r2SCAN+rVV10 predicts that ClCs2I3Sn in Immm has a splitting of the top two valence bands of 1.84 eV.
r2SCAN+rVV10 gives C10H15As5Cu2FeI2 in P-1 a splitting of the top two valence bands of 0.07 eV.
r²SCAN gives GeIrTe in P21/c a splitting of the top two valence bands of 0.39 eV.
r²SCAN predicts that perrierite-type O22Si4Sr4Ti5 in C2/m has a splitting of the top two valence bands of 0.06 eV.